atomic H adsorbed on α-cristobalite SiO2(101) with 4.9 F per nm², θ = 0.61 nm⁻² by rev-vdW-DF2//r2SCAN+rVV10 (remark: not checked against measurements) -> adsorbate binding energy E_b (more negative = stronger binding) -0.07 eV, E(adsorbate/surface) − E(surface) − ½E(H2) 2.36 eV
EtCOOH adsorbed on Si(100)-(2×1), with one Cl on each dimer atom, undissociated, 0.85 molecules/nm² by ωB97M-V//r2SCAN+rVV10 (remark: not checked against measurements; at best metastable, as a reacted form is lower in r2SCAN+rVV10) -> adsorbate binding energy E_b (more negative = stronger binding) -0.31 eV
CO2 on a-Al2O3 with 7.2 F per nm², undissociated, 0.90 molecules/nm² by rev-vdW-DF2//r2SCAN+rVV10 (remark: not checked against measurements; one small patch, and a learned potential made the glass; the surface is metastable, as it has a lower form) -> adsorbate binding energy E_b (more negative = stronger binding) -0.47 eV
Hf(NMe2)4 adsorbed on chlorinated monoclinic HfO2(-111), with 2.3 terminal Cl and 6.9 bridging Cl per nm², undissociated, 0.76 molecules/nm² by RPBE-D3//r2SCAN+rVV10 (remark: not checked against measurements) -> adsorbate binding energy E_b (more negative = stronger binding) -0.72 eV